Crystal; Space group; Case; Method; Result
NiCu2Zn; P4/mmm, no. 123; -; r2SCAN, with independent particles; "film k at 248 nm 1.95; optical constant n of the film at a wavelength of 248 nm 1.77"
(NO2)PtF6; Cmmm; -; HSE06; calculated bandgap energy 1.37 eV
K2Al2Sb2O7; P-3m1; -; r²SCAN; "phononic thermal conductivity κph parallel to the crystallographic a axis at room temperature from the BTE at the r2SCAN level 2.50 W/mK; κL along b at room temperature (r2SCAN, phonon BTE) 2.50 W/mK; κL,c(300 K) from DFT (r2SCAN) + phonon BTE 1.10 W/mK; κ-weighted median phonon MFP (r2SCAN, BTE, 300 K) 5.7 nm; average lattice thermal conductivity κL at room temperature without isotope scattering (Boltzmann transport equation, r2SCAN) 2.03 W/mK; four-phonon (4ph) share of scattering among the phonons responsible for heat transport at room temperature from the Peierls–Boltzmann equation in r2SCAN 29.8 %"
dolomite-type SrSn(BO3)2; -; -; Boltzmann equation in the hybrid HSE06; "HSE06 BTE fraction of phonon thermal conductivity arising from intermode tunneling at room temperature 2.81 %; max/min LTC anisotropy at room temperature (DFT-HSE06 + BTE) 1.66; smallest principal value of the lattice thermal conductivity tensor at room temperature (HSE06) 5.39 W/mK; mean relative phonon linewidth at room temperature (BTE, HSE06) 1.39 %; average lattice thermal conductivity at room temperature from the Boltzmann transport equation (HSE06) 7.75 W/mK"
Ni4AlSi3; R3, no. 146; -; PBEsol; formation energy from the elements -0.58 eV atom⁻¹
BaW2O6; C2/m, no. 12; (111) face; r²SCAN; E_surf 0.63 J m⁻²
TiNi6Ga; P4/mmm; -; PBEsol; formation energy from the elements -0.43 eV atom⁻¹
Sc3AsS2; Immm, no. 71; spin-orbit: if heavy; r²SCAN; "ρph(300 K) along the best-conducting direction (r2SCAN, SOC-corrected where applicable) 21.55 micro-ohm cm; resistivity anisotropy ρ_max/ρ_min (r2SCAN, with any spin-orbit correction) 1.08; r2SCAN Ziman electron-phonon resistivity at 77 K, SOC-corrected where applicable 2.73 micro-ohm cm; phonon-limited TCR at room temperature (r2SCAN, including any SOC correction) 0.376 % per K; τ_Drude(300 K) 7.78 fs; unscreened plasma frequency ωp from the r²SCAN functional 5.30 eV"
BeCdSn2P4; I-4, no. 82; -; AMSET without the carriers' screening of phonons (r2SCAN's bands fitted to HSE06's, with spin-orbit coupling); "electron mobility at 600 K (AMSET) 155 cm²/(V s); thermoelectric power from AMSET for 10¹⁹ electrons/cm³ at 600 K -308 μV/K; second-best-axis μn at 600 K computed with AMSET 186 cm²/(V s); 1/τ_POP (electrons, pure crystal, 600 K) 33.3 per ps; fraction of electron scattering due to polar phonons in the pure crystal at 600 K 92 %; AMSET n-type conductivity at 600 K for n = 10¹⁹ cm⁻³ 164 S/cm"
LaIrPdGe2; P4/nmm, no. 129; -; r²SCAN; "calculated density 10.10 g/cm³; decomposition energy (negative if stable) -12 meV per atom; cohesive energy Ec 5.47 eV atom⁻¹; D(EF) 0.55 per eV per atom"
RbNi4As3; P4/mmm, no. 123; -; r2SCAN+rVV10; cell volume per atom 17.7 Å3/atom
Ti5Si2N3; R-3m, no. 166; -; r²SCAN; cell volume per atom 11.7 Å3/atom
SrZnAs2O7; P21/c, no. 14; -; r²SCAN; "shear modulus of elasticity 34 GPa; Young's modulus 86 GPa"
La2InTe; Cmcm, no. 63; (010) face; r²SCAN; WF 3.25 eV
Hf2Pt3; Cmcm; -; r2SCAN+rVV10; formation energy from the elements -1.18 eV atom⁻¹
In2SeS2; I41md, no. 109; -; r2SCAN+rVV10, for one domain at 0 K; magnitude of the longitudinal piezoelectric coefficient d33 along c 6.9 pC/N